When the reaction Hf(NMe2)4 → Hf(NMe2)3* + NMe2* (Hf(NMe2)4 = tetrakis(dimethylamido)hafnium) at a full inhibitor layer of benzenethiol (bound by PhSH → C6H5* + S* + ½ H2; 2.0 per nm²) on bare W(110) (1.48 nm² cell) is calculated with optB88-vdW//r2SCAN+rVV10 (remark: not checked against measurements; the inhibitors move aside, over an unknown barrier), the E$_{TS}$ relative to the separated reactants is 0.36 eV, the activation energy from the adsorbed state is 1.48 eV, the change in transition-state energy on inhibition, inhibited minus uninhibited, most favourable site on each surface is 3.32 eV and the E(adsorbed products) − E(separated reactants) is -0.78 eV.

When tetragonal Y-Zn-Sn compound YZnSn$_2$ [#129] (relaxed using the r2SCAN functional) is calculated with r2SCAN + Boltzmann transport with a constant mean free path (remark: not checked against measurements), the orbital contribution to the transverse MR ratio (3-axis avg., B·λ = 100 T·nm) is 3.0 %, the orbital contribution to the transverse MR ratio (3-axis avg., B·λ = 1000 T·nm) is 68 %, the longitudinal orbital MR ratio [ρ(B) − ρ(0)]/ρ(0) at Bℓ = 100 T nm, three-axis mean is 2.0 % and the longitudinal orbital MR ratio [ρ(B) − ρ(0)]/ρ(0) at Bℓ = 1000 T nm, three-axis mean is 37 %.

When a free-standing (110) slab of monoclinic (P21/c) Hf$_{0.5}$Zr$_{0.5}$O$_2$ with 8 cation layers (ordering: alternating Hf/Zr planes, biaxial strain: +3%, adsorbates: none) is calculated with r2SCAN+rVV10 (remark: not checked against measurements), the cation interlayer distance d_1,2, counted from the surface and averaged over the two sides of the slab is 1.171 Å, the cation interlayer distance d_2,3, counted from the surface and averaged over the two sides of the slab is 2.283 Å, the cation interlayer distance d_3,4, counted from the surface and averaged over the two sides of the slab is 1.352 Å and the cation interlayer distance d_4,5, counted from the surface and averaged over the two sides of the slab is 2.182 Å.

We ran DD-PBE0 on interstitial H in amorphous In-Ga-Zn oxide (In:Ga:Zn = 2:2:1) (mean over samples) (remark: a learned potential made the glass; the activation energy is too high, to judge by measurements) and found that its percolation barrier for migration, referenced to the deepest site, charge +1 is 1.38 eV.

We ran DD-r2SCAN on a Br substitutional on O (Br$_\text{O}$) in m-HfO$_2$ (on O bonded to 3 Hf at 2.08 Å on average, magnetization 1 μB per cell at charge 0 and 0 μB per cell at charge -1) (remark: such values missed their lab check) and found that its optical ionization energy (vertical) for electron detrapping from charge -1 is 1.23 eV.

We ran r2SCAN ΔSCF on r2SCAN+rVV10 geometries on a surface Cu atom (bonded to 9 Cu, and to O of the adsorbate; 0.1 Å above the adsorbate-free surface's top heavy atom; one of 2 alike) beside reacted SO2Cl2 (split into O2S (on Cu) and 2 × Cl (on Cu)) on Cu(111) (clean surface) (areal coverage of 1.14 per square nanometer) (remark: its lab check passed, but had no case like this; other products may be lower) and found that its Cu 2p3/2 BE (vs. E$_F$, one-point calibration to experiment) is 932.54 eV, its Cu 2p3/2 BE shift from the substrate signal is -0.27 eV, its ΔBE_initial(Cu 2p3/2) vs. substrate peak is -0.28 eV and its final-state component of the Cu 2p3/2 CLS (referenced to the substrate line) is 0.01 eV.

We ran r2SCAN+rVV10 on the reaction Si-O + NH3 → Si-NH2 + H-O of one molecule with one Si-O bond in ordinary-density a-SiO$_2$ constructed with a bond-switching algorithm (one 1.61 Å bond taken as typical, in a 132° Si–O–Si linkage with 4 O on the attacked Si and 2 Si on the leaving-group O, reactant state with the molecule nearby) (remark: the glass is a bond-switching model) and found that its Si–O distance (attacked atom to leaving atom) is 1.61 Å, its distance between the attacked Si and the N of the molecule is 3.51 Å, its separation between the incoming molecule's N and the transferred H is 1.02 Å and its distance d(O–H) between the leaving and transferred atoms is 3.98 Å.

We ran RPBE//r2SCAN+rVV10 on the reaction H(g) + Cl* → HCl(g) (abstraction by a radical) at a surface Si atom on Cl-covered Si0.75Ge0.25(001)-2×1, strained to the lattice of Si (−1.0%) (2.36 nm² cell) (remark: r2SCAN+rVV10 missed its lab check on barriers; one random arrangement of the alloy) and found that its activation barrier relative to the adsorbed state is 0.17 eV, its E$_{TS}$ relative to separated reactants is 0.26 eV, its energy barrier of the reverse surface reaction, from adsorbed products is 0.97 eV and its effective energy barrier including the desorption step (largest climb from any state to any later state) is 0.26 eV.

When MoF$_6$/NiSi(010), clean surface, Pnma setting (b shortest) (associative (non-dissociative) adsorption at 0.89 nm⁻²) is calculated with r2SCAN+rVV10 (remark: partly dissociated, with a bond stretched by over 18%; the thin slab distorts; the surface is metastable, as it has a lower form; at best metastable, as a reacted form is lower in r2SCAN+rVV10), the E$_{def}$(surface) is 0.16 eV, the molecular deformation energy on adsorption is 3.37 eV, the ΔE$_{int}$ of the deformed adsorbate and slab is -7.08 eV and the non-local van der Waals contribution to the adsorption energy is -0.33 eV.

When WSe$_2$ (3 layers, stacking AbA/CaC/AbA) (sites labeled bottom to top, uppercase for anions, external vertical electric field D/ε0, upward taken as positive, frozen geometry) is calculated with DFT (LDA) (remark: not checked against measurements), the α$_⊥$/(ε_0A) (electronic polarizability normalized by area A, slope of potential step vs. field) is 16.86 Å.

When a Zr-site vacancy (V$_\text{Zr}$) in tetragonal ZrSiO$_4$ [#141] (charge state +1, total spin 1/2, approximate point group C1) is calculated with DD-PBE0 on HSE06 geometries (remark: the state is in doubt), the summed spin population Σρ(O) is 1.01 electrons, the summed spin population Σρ(Si) is -0.01 electrons and the summed spin population Σρ(Zr) is -0.01 electrons.

We ran PBE0-D3(BJ) on gaseous CH3Br and found that its total dipole moment is 1.84 D, its HOMO energy, E$_{HOMO}$ is -7.93 eV, its computed H-L gap is 7.49 eV, its E$_{ZPE}$ is 97.7 kJ/mol, its standard molar entropy at 298 K is 246 J/(mol K) and its harmonic vibrational frequency of the most intense IR band is 1328 cm⁻¹.

We ran r2SCAN+rVV10 on the reaction N-H* + PCl3 → N-PCl2* + HCl on amorphous Si$_2$N$_2$O slab bearing NH$_2$ (1.7 nm⁻²), OH (3.4 nm⁻²) and NH (3.4 nm⁻²) (cell footprint 1.18 nm²) (remark: its edge-sharing tetrahedra may be unusually reactive; one patch of a glass that a learned potential made; the slab has a lower form) and found that its newly formed P-N bond length in the product is 1.66 Å.

When (10$\bar{1}$0)-oriented wurtzite ZnO with 3.0 HF/nm² adsorbed on a previously adsorbate-free surface (simulation cell with a 1.34 nm² cross-section parallel to the surface) is calculated with r2SCAN+rVV10, the initial-state mean Bader charge of the surface zinc atoms that go on to bond 1 added F is 1.24 e, the average Bader charge on surface Zn atoms with 1 added F, after surface modification is 1.36 e, the initial mean bond distance to back-bonded O neighbours, intact bonds, for surface Zn that takes up 1 added F is 1.888 Å and the ⟨d(Zn–O)⟩ of the intact back bonds after modification for surface Zn bonded to 1 of the added F atoms is 1.982 Å.

When randomly distributed substitutional Al on Ni sites in trigonal Ni-Al compound Ni$_2$Al$_3$ [#164] (defect-to-lattice-site ratio 3.0:100, corresponding to 8% of the nickel positions) is calculated with LDA on PBEsol geometries, the N(E$_F$) is 0.24 states/(eV atom).

We ran scalar-relativistic r2SCAN on a pair of neutral Ca and Zn atoms in vacuum (lowest electronic state found, unrestricted calculation) and found that its N$_α$ − N$_β$ at R = 1.8 Å is 2, its N$_α$ − N$_β$ at R = 2 Å is 2, its N$_α$ − N$_β$ at R = 2.2 Å is 2, its N$_α$ − N$_β$ at R = 2.4 Å is 2, its N$_α$ − N$_β$ at R = 2.6 Å is 0.00 and its N$_α$ − N$_β$ at R = 2.8 Å is 0.00.

We ran PBE0-D3(BJ)//ωB97X-D3(BJ) on the reaction GeFBr$_3$(g) → GeFBr$_2$(g) + Br(g) (remark: not checked against measurements) and found that its dissociation energy at 0 K is 3.13 eV.

We ran r2SCAN+rVV10 on one H2 molecule in amorphous sp² network of BN (at the top of the barrier for crossing a ring of 9 B and 9 N at one periodic cell's bottleneck, centred 2.15 Å from the nearest atom of the undisturbed structure, closest gas–glass contact H–N 1.96 Å) (remark: the glass is a bond-switching model; for the intact gas, which may also react with the glass) and found that its highest harmonic frequency of the guest (host atoms fixed) is 4370 cm⁻¹, its 2nd highest guest harmonic frequency in the frozen-host approximation is 790 cm⁻¹, its 3rd highest harmonic eigenfrequency of the guest with the glass immobilised is 430 cm⁻¹, its harmonic vibrational frequency of the guest's 4th highest mode with the glass atoms frozen is 370 cm⁻¹ and its harmonic vibrational frequency of the guest's 5th highest mode with the glass atoms frozen is 310 cm⁻¹.

When Si substituting for Al at the (110) antiphase boundary in cubic Rh-Al compound RhAl [#221] (displacement vector 1/2[1$\bar{1}$1], after lateral displacement from the ideal structure) is calculated with RPBE on r2SCAN geometries (remark: not checked against measurements), the ΔE$_{seg}$ (site adjacent to the fault plane, nearest position, negative = segregation favored) is -0.625 eV.

We ran DFT (r2SCAN) on the Σ11 (441)/(-2-25)[1-10] asymmetric tilt grain boundary in fcc Ir (remark: this method missed its lab check) and found that its E$_{GB}$ is 1.451 J m⁻² and its interface excess volume per area is 0.26 Å.

When the reaction PhMe* → cyclo[C(CH2)CHCHCHCHCH]* + H* on Mo(110) is calculated with harmonic transition-state theory on r2SCAN+rVV10//rev-vdW-DF2 (remark: the same calculation in rev-vdW-DF2 missed its lab check on barriers), the log10 k$_f$(200 °C) in s⁻¹ is 11.6, the log10 k$_f$(300 °C) in s⁻¹ is 11.8, the log10 k$_f$(400 °C) in s⁻¹ is 12.0, the log10(k$_{rev}$/s⁻¹) at 300 °C, per site at unit coverages is 3.0 and the common logarithm of the reaction probability per molecule striking the surface from the gas at 300 °C is 0.0.

When a N–Sb defect pair (N$_\text{i}$–Sb$_\text{Si}$) in Si (μ$_{tot}$(q = +1) = 1 μB, μ$_{tot}$(q = 0) = 0 μB) is calculated with HISS, the mass-weighted displacement ΔQ between charge states +1 and 0 is 4.88 amu^½ Å and the largest atomic displacement between the +1 and 0 charge states is 0.33 Å.

When Ir on In's site in bixbyite In2O3 [Ia-3] (on the 8a site with 6 O neighbours at a mean 2.18 Å) is calculated with hybrid DFT (HSE06), the shortest Ir–O separation, defect charge +3 is 1.93 Å, the distance of the Ir atom from the lattice site, charge +3 is 0.00 Å, the shortest Ir–O separation, defect charge +2 is 1.92 Å, the distance of the Ir atom from the lattice site, charge +2 is 0.00 Å, the shortest Ir–O separation, defect charge +1 is 2.00 Å and the distance of the Ir atom from the lattice site, charge +1 is 0.00 Å.

When the homogeneous gas reaction in which NbF$_5$ and SiH$_2$Cl$_2$ swap ligands to yield NbClF$_4$ and SiH$_2$ClF is calculated with transition-state theory with Eckart tunneling on ωB97M-V//ωB97X-D3(BJ) (remark: not checked against measurements), the log10 rate constant (cm3 molecule-1 s-1, 100 °C, high-P limit) is -20.5, the log10 rate constant (cm3 molecule-1 s-1, 200 °C, high-P limit) is -19.2, the log10 rate constant (cm3 molecule-1 s-1, 300 °C, high-P limit) is -18.4 and the log10 rate constant (cm3 molecule-1 s-1, 400 °C, high-P limit) is -17.7.

When the gas-phase dissociation InF3(thf)⁻ (in loosely held pieces) → InF3⁻ + THF (thf: tetrahydrofuran) is calculated with ωB97M-V//ωB97X-D3(BJ) (remark: not checked against measurements), the energy change on dissociation at 0 K is 0.39 eV.

We ran DD-PBE0 on r2SCAN geometries on yttrium interstitial in methylated silica glass (SiCOH) with two methyls per three silicon atoms (charge state 0, averaged over the lowest-energy site in each cell) (remark: not checked against measurements; the glass is a bond-switching model) and found that its E$_{sol}$ (ref. free Y atom) is -2.52 eV.

We ran r2SCAN+rVV10 on the reaction [C6H15O3Si]* + Ru(dmbd)(CO)3 → [C6H15O3Si]Ru(dmbd)(CO)2* + CO (Ru(dmbd)(CO)3 = tricarbonyl(2,3-dimethylbutadiene)ruthenium) at a full inhibitor layer of trimethoxy(propyl)silane (bound by Si(nPr)(OMe)3 → SiC6H15O3* + ½ H2; 1.9 per nm²) on bare Ru(0001) slab (cell footprint 1.57 nm²) and found that its Ru–O distance between the reacting atoms in the transition state is 2.97 Å and its Ru–C distance between the reacting atoms in the transition state is 3.02 Å.

We ran r2SCAN+rVV10 on the polar Pca2₁ phase of HfO$_2$ with 3.12 cat.% Ba and compensating vacancies on 1.56% of O sites (film orientation (001), +3% biaxial strain, Hf$_{31}$BaO$_{63}$ simulation cell, one quasi-random structure) and found that its mass per unit volume is 9.919 g cm⁻³ and its effective polar phonon frequency is 261 cm⁻¹.

We ran hybrid DFT (HSE06) on interstitial molecular O$_2$ in amorphous gallium zinc oxide (Ga:Zn = 1:5) (adjacent to a void, where the 0 charge state is a spin-triplet O$_2$ molecule with one O coordinated to no cation and the other to Zn at 2.38 Å, Fermi energy at the conduction band edge, with respect to gaseous O$_2$) (remark: a learned potential made the glass; not checked against measurements, and a related check on crystals missed; without dispersion; one site in one model; includes a lasting rearrangement of the glass) and found that its formation energy in charge state -2 is -1.36 eV.

We ran hybrid DFT (HSE06) on oxygen vacancy in amorphous indium–gallium–zinc oxide (In:Ga:Zn atomic ratio 1:3:6) (N = 154 atoms, sample 6, E$_F$ − E$_{CBM}$ = 0, with respect to ½O$_2$) (remark: a learned potential made the glass; not checked against measurements) and found that its formation energy E^f[X^q] of the lowest-energy site, q = +2 is 2.38 eV and its formation energy E^f[X^q] of the lowest-energy site, q = 0 is 2.30 eV.

When gaseous AlH2(NEtMe2) (name: (ethyldimethylamine)dihydridoaluminium) is calculated with ωB97M-V//ωB97X-D3(BJ) (remark: not checked against measurements), the VIE is 5.84 eV, the adiabatic ionisation potential (AIP) is 4.89 eV, the EA (adiabatic) is 0.40 eV and the anion vertical electron detachment energy (VEDE) is 0.84 eV.

When e + CuCl(OH) → OH + CuCl+ + 2e (dissociative ionization, gas phase) is calculated with r2SCAN-D4//ωB97X-D3(BJ) (remark: not checked against measurements), the reaction threshold energy from thermochemistry at 0 K is 12.87 eV.